DFT results

formula & symmetry & case & theory & remark & result \\
\hline
TiNiPtAl & F-43m & - & PET-OMat-S (machine-learned potential) & - & E_form -0.80 eV per atom \\
BaNi2Si & Pmmn & - & vdW-DF-cx & doubtful: it includes the strain energy of another functional's geometry & E_form -0.48 eV per atom \\
Cs2SrMg2S4 & C2/m & biaxially strained by +1.6% in the (001) plane & r²SCAN & without LO-TO splitting & highest phonon wavenumber at q = 0 (without LO–TO splitting) 384 cm-1 \\
ordered In0.75Al0.25Sb & R3m & - & HSE & - & calculated lowest direct band-gap energy E_dir 0.663 eV \\